- V_As close to the interface of Al2O3 and As-terminated In0.5Ga0.5As(001), 9.7 Å into the In0.5Ga0.5As from interface 1, the upper As-terminated (001) face of In0.5Ga0.5As against Al2O3, at a site bonded to 2 Ga + 2 In: HSE06 (remark: one site in one model; one charge is only metastable; the defect moves or rebonds away from this site; not converged with the cell's size; this method missed its lab check) trap energy ET − Ev in In0.5Ga0.5As band-edge reference, vertical transition -2 → -3 1.08 eV, Franck-Condon shift in the final state of the -2 → -3 charge transition 0.23 eV, trap energy ET − Ev in In0.5Ga0.5As band-edge reference, vertical transition -3 → -2 0.68 eV, Franck-Condon shift in the final state of the -3 → -2 charge transition 0.18 eV, mass-weighted atomic displacement on charge capture or emission, ΔQ (-2/-3) 5.8 amu^½ Å